With r²SCAN, we obtain for the tetragonal KAg9Al2 (321) surface in I4_1/amd, No. 141 a surface energy σ of 0.82 J/m2.

Calculations on trigonal Cu3AsO4 in P-3m1, No. 164 with r²SCAN yield a density of 5.56 g/cm³, an energy relative to competing phases of 108 meV atom⁻¹ and an atomization energy per atom of 4.01 eV atom⁻¹.